Simulation summary

r2SCAN meta-GGA gives MgAs2O6 in P-31m, no. 162 a bulk modulus B of 152 GPa.
r²SCAN+U gives Nb4VO12 in P1, no. 1 a bulk modulus B of 90 GPa.
r2SCAN meta-GGA gives CaIr3B2 in P6/mmm a bulk modulus B of 245 GPa.
r²SCAN+U predicts that Magnéli phase V5O9 has a bulk modulus B of 194 GPa.
r2SCAN meta-GGA gives MnRu2Al3 in P4/mmm a bulk modulus B of 162 GPa.
r2SCAN meta-GGA predicts that K2NaAs in P6_3/mmc, no. 194 has a bulk modulus B of 18 GPa.
r2SCAN meta-GGA gives Ca2WMoO8 in I-4 a bulk modulus B of 84 GPa.
r²SCAN+U predicts that PbMnO(BO3) in Pnma, no. 62 has a bulk modulus B of 65 GPa.
r2SCAN meta-GGA predicts that SrZrN2 in R-3m, no. 166 has a bulk modulus B of 162 GPa.
r²SCAN+U gives CuCrO4 in P-1, no. 2 a bulk modulus B of 28 GPa.
DFT (PBEsol) predicts that Nb2Cr2C3 in C2/m, no. 12 has a bulk modulus B of 256 GPa.
r2SCAN meta-GGA predicts that Ba2V3O9 in P2_1, no. 4 has a bulk modulus B of 54 GPa.
r2SCAN meta-GGA predicts that Sr2FeAl3O8 in P2_1, no. 4 has a bulk modulus B of 77 GPa.
r²SCAN+rVV10 gives BiSeI in Pnma, no. 62 a bulk modulus B of 21 GPa.
r2SCAN meta-GGA predicts that Zr4TaAl3 in I4/mcm has a bulk modulus B of 117 GPa.
r²SCAN+rVV10 gives CsPOS2 in Immm, no. 71 a bulk modulus B of 12 GPa.